Computed values

At the r²SCAN on r²SCAN+rVV10 geometries level, a surface W atom (bonded to H and 10 W, and to C of the adsorbate; level with the adsorbate-free surface's top heavy atom; one of 2 alike) beside reacted ZnEt2 (split into C2H5Zn (on W) and C2H5 (on W)) on bare W(110) (coverage 0.88 per nm²) (remark: other products may be lower) shows a net Bader charge of the tungsten atom in the ground state of 0.11 e and a QTAIM charge of W in the presence of the core hole, including the hole's charge of -0.47 e.